crystal, symmetry, method, remark, computed band-gap energy [eV]
ScRu4Ga3, Im-3m, DFT-r2SCAN, -, 0.0
YHfSn, I4/mmm, DFT-r2SCAN, -, 0.0
InSiS3, P-31m, r2SCAN+rVV10, -, 1.6
CuAlGeTe4, I-4, an optimally tuned hybrid with spin-orbit coupling, -, 0.8
KTbPdO3, C2/m, DFT-HSE06, 4f levels left out, 2.4
Lu2AsTe, R-3m, DFT-r2SCAN, -, 0.0
HgAuSeF, P21/m, an optimally tuned hybrid with spin-orbit coupling, -, 2.9
MgGa2S4, C2/c, DFT-HSE06, -, 3.2